First-principles data

VTiSi4 in F222 / PET-OMat-S (machine-learned potential) / lowest zone-centre optic mode frequency (negative when imaginary) 190.8 1/cm
Zn2AuGe in F-43m / PET-OMat-S (machine-learned potential) / lowest zone-centre optic mode frequency (negative when imaginary) 66.02 1/cm
antifluorite Li2Se, -1% equibiaxial strain in (111) / PBEsol / lowest zone-centre optic mode frequency (negative when imaginary) 288.2 1/cm / direction-averaged lattice contribution to the thermal conductivity at 300 K 12.09 W/m·K / κ_ph(300 K) perpendicular to the c axis 12.20 W/m·K / lattice thermal conductivity parallel to c (300 K) 11.89 W/m·K / mean phonon thermal conductivity κ_ph at 300 K, excluding phonon-isotope scattering 13.33 W/m·K
half-Heusler TiNiGe in F-43m / rSCAN / lowest zone-centre optic mode frequency (negative when imaginary) 246.1 1/cm